DFT results

According to HSE, the As(N)–Fe(Ga) center in wurtzite GaN (charge +2, spin 5/2, about Cs symmetry, nucleus: Ga with 4 N at 1.93 to 1.96 Å, 3.29 Å from the atom with the most spin, mean of 2 alike) (remark: a state with opposed spins is lower; not HSE06's ground state; the isotropic part lacks core polarization) has an isotropic ⁶⁹Ga hyperfine coupling a of 6.08 MHz and an axial ⁶⁹Ga hyperfine coupling b (A∥ = a + 2b) of 1.18 MHz.
At the HSE level, the Ga(As)–S(As) center in zinc-blende AsGa (charge +1, spin 1, about Cs symmetry, nucleus: Ga with 3 As at 2.43 to 2.47 Å and 1 Ga at 2.52 Å, 2.52 Å from the atom with the most spin, mean of 2 alike) (remark: the ground state is unsure; the isotropic part lacks core polarization) shows an isotropic ⁶⁹Ga hyperfine coupling a of 134 MHz and an axial ⁶⁹Ga hyperfine coupling b (A∥ = a + 2b) of 30.4 MHz.
According to PBEsol on HSE06 geometries, the point defect Mn(Ga) in β-Ga2O3 (#12) (charge -1, spin 5/2, on the Ga site with 6 O at a mean 2.00 Å, about Cs symmetry, nucleus: Ga with 4 O at 1.80 to 1.87 Å, 3.27 Å from the atom with the most spin, mean of 2 alike) (remark: the isotropic part lacks core polarization) has an isotropic ⁶⁹Ga hyperfine coupling a of 11.0 MHz and an axial ⁶⁹Ga hyperfine coupling b (A∥ = a + 2b) of 0.44 MHz.
According to DD-PBE0 on HSE06 geometries, the Ga(Al)–N(O) center in α-Al2O3 (charge +2, spin 1/2, about C1 symmetry, nucleus: Ga with 5 O at 1.82 to 2.13 Å, part of the defect, 2.64 Å from the atom with the most spin) (remark: the isotropic part lacks core polarization) has an isotropic ⁶⁹Ga hyperfine coupling a of -45.3 MHz and an axial ⁶⁹Ga hyperfine coupling b (A∥ = a + 2b) of 2.00 MHz.
According to r2SCAN on HSE06 geometries, the Mg(Ga)–Mg(Ga) center in 3C-GaP (charge -1, spin 1/2, about C2v symmetry, nucleus: Ga with 4 P at 2.31 to 2.37 Å, 2.31 Å from the atom with the most spin, mean of 2 alike) (remark: probably depends on the cell's size; the isotropic part lacks core polarization; in a test radical the isotropic part was over 25% off the all-electron value) has an isotropic ⁶⁹Ga hyperfine coupling a of -36.3 MHz and an axial ⁶⁹Ga hyperfine coupling b (A∥ = a + 2b) of -1.39 MHz.
At the PBEsol on HSE06 geometries level, the N(O)–N(O) center in GaInO4Zn (#10) (Ga and Zn ordered in rows, charge -1, spin 1/2, on the O site with 2 Ga and 2 Zn at a mean 2.03 Å and the O site with 2 Ga and 2 Zn at a mean 2.03 Å, about C1 symmetry, nucleus: Ga with 4 O at 1.87 to 2.19 Å and 1 N at 1.91 Å, 1.91 Å from the atom with the most spin) (remark: the isotropic part lacks core polarization) shows an isotropic ⁶⁹Ga hyperfine coupling a of -113 MHz and an axial ⁶⁹Ga hyperfine coupling b (A∥ = a + 2b) of 1.38 MHz.